G0W0 with the Bethe-Salpeter equation (from r2SCAN) run on rhombohedral Ba3Se2Cl2 [R-3m] finished: lowest direct exciton energy (G0W0+BSE) = 4.20 eV, calculated E_b of the optical-gap exciton = 0.59 eV